DFT results

Rb2AgTaS4 (Fddd), (010) surface, 10.1 Å film
functional: HSEsol
remark: doubtful: it includes the strain energy of another functional's geometry
surface formation energy: 0.21 J/m^2

YScTaNbO8 (P2, #3)
functional: PBEsol
cell volume per atom: 12.0 Å3/atom

ordered SnS1.25Te0.75 (P3m1, #156), neutral missing Sn atom (V_Sn) (site 1 of 4), 36-atom cell
functional: rVV10
DOS within ~0.4 eV of EF: 0.389 states/eV per atom

AgBC4N4 (P-43m)
functional: r²SCAN
computed largest spacing between adjacent energy levels near the Fermi level: 4.620 eV
computed gap between the highest occupied and lowest unoccupied levels: 4.620 eV